Simulation summary

Crystal & Space group & System & Theory & Remark & Result & measured \\
\hline
Ti3K2O7 & P21/m & - & r²SCAN+rVV10 & - & rigidity modulus 42 GPa; Young's modulus 110 GPa & - \\
norsethite BaMgC2O6 & R-3c & - & DFT-HSE06 & - & calculated bandgap energy 6.26 eV & - \\
K3LaO6 & P63/mmc & treated as non-magnetic & DFT-r2SCAN & - & atomic volume 22.1 Å³ per atom & - \\
AlLiKRbF6 & F-43m & - & DFT-PBE & - & calculated min. direct gap 7.33 eV & - \\
CuVBr4 & Cmcm & bands: r2scan & constrained RPA (on r²SCAN's bands without spin) & - & constrained-RPA on-site interaction U for the frontier d manifold 2.3 eV; cRPA Hund's coupling J for the frontier d bands 0.37 eV; U/W for the frontier d manifold in the constrained random-phase approximation 1.81; energy cost of moving an electron between two ions divided by the hopping broadening of its orbitals 2.90 & - \\
Co2YAs2 & I4/mmm & - & DFT-r2SCAN & - & formation energy from the elements -0.71 eV per atom & - \\
MnCaSi & I4/mmm & - & DFT-r2SCAN & the magnetic order is undecided & net magnetization 0.43 Bohr magnetons per atom & - \\
Ga2Co2Se2S3 & C2 & - & DFT-r2SCAN & - & max. atomic moment 2.24 μ_B; magnetization 0.00 T; energetic preference for ferromagnetism over the lowest-lying alternative ordering -107 meV per magnetic atom & - \\
RbCuWS4 & I-4 & - & r²SCAN+rVV10 & - & formation energy from the elements -0.86 eV per atom & - \\
Pa3Ge7Si2 & Amm2 & - & DFT-r2SCAN & - & net magnetization 0.00 Bohr magnetons per atom & - \\
CaCu5-type Co5Y & - & - & DFT-r2SCAN & - & ρ 7.72 g/cm3; cohesion energy 4.70 eV per atom; D(EF) 1.353 per eV per atom & density 7.6 g/cm³ (X-ray density) \\
CaBaCl4 & C2/c & compare: mixture & RPBE against the same mixture & - & energy above the competing-phase mixture (RPBE) -29 meV atom⁻¹ & - \\
Ta3B8 & C2/m & - & DFT-r2SCAN & - & rigidity modulus 245 GPa; Young's modulus 568 GPa & - \\
Co4LuP3 & P4/mmm & - & DFT-r2SCAN & - & ρ 8.51 g/cm3; cohesion energy 4.94 eV per atom; D(EF) 0.52 per eV per atom & - \\
Y(OH)F2·H2O & Pbcm & - & r²SCAN+rVV10 & - & formation energy from the elements -2.51 eV per atom & - \\
HT-InLi3Br6 & - & - & DFT-HSE06 & - & calculated bandgap energy 3.61 eV & - \\